1. BaPt₂Sb₂ [P2₁/m]: HSE06 calculated band gap 0.00 eV; vs experiment: BaPt2Sb2 (CaBe2Ge2 type, P4/nmm): band gap 0 eV (a metal, no gap)
2. Sr₅IrAg [C2/c]: r2SCAN calculated band gap 0.00 eV
3. Pa₆BCl₁₅ [Im3̄m]: HSE06 calculated band gap 0.77 eV
4. CsNaV₂Br₈ [R3̄]: HSE06 calculated band gap 3.18 eV
5. Fe₃Cr₂V(PO₄)₆ [P1]: r2SCAN+U calculated band gap 1.10 eV
6. Ti₁₇Al₁₂ [I4̄3m]: r2SCAN calculated band gap 0.00 eV
7. RbBi(SO4)2 [R-3]: r2SCAN calculated band gap 5.08 eV
8. K₄H₂S [I4₁/amd]: HSE06 calculated band gap 4.35 eV
9. Rb₃CeSc₂S₆ [C2/m]: HSE06 calculated band gap 2.66 eV
10. Ca₃Au₄Sn [R3̄m]: r2SCAN calculated band gap 0.00 eV
11. KGd(BH₄)₄ [P2₁/c]: r2SCAN calculated band gap 4.17 eV
12. Cd₃GeCl₈ [R3̄m]: HSE06 calculated band gap 3.81 eV
13. Cs₂RbOF [Cmcm]: r2SCAN+rVV10 calculated band gap 1.99 eV
14. NaGd₂RuO₆ [P2₁/c]: r2SCAN calculated band gap 1.44 eV
15. Tb₂B₂C₃ [Cmmm]: HSE06 (remark: 4f levels left out) calculated band gap 0.00 eV
16. Tl₃UF₇ [Cm]: r2SCAN+U calculated band gap 2.01 eV